| compound | system | theory | remark | result |
|---|---|---|---|---|
| a free-standing (111) film of 6 cation layers cut from polar orthorhombic (Pca21) Hf0.5Zr0.5O2 | polar axis c, Hf and Zr in alternate planes, 1×2 cell, with 2 × (OH⁻ added on the positive face and H⁺ added on the negative face), doped with 1 Si for Hf per 91 Å² cell, dopants in the outermost cation layer at the polarization's negative face | r2SCAN+rVV10 | not checked against measurements | solution energy (taking up α-cristobalite and giving off monoclinic HfO2) 0.576 eV per Si |
| free-standing (100) nanosheet of β-Ga2O3 (C2/m) containing 6 layers of cations | indexed on a 12.2 × 3.0 × 5.8 Å cell, 2×1 cell, bare, doped with 1 Si for Ga and 1 N for O per 35 Å² cell, dopants in the outermost cation layer | r2SCAN on r2SCAN+rVV10 geometries | not checked against measurements | solution energy (taking up α-cristobalite and NH3 and giving off β-Ga2O3 and H2O) 2.364 eV per Si; change on doping in the vacuum-level step (face near the dopants minus far face) 0.61 eV |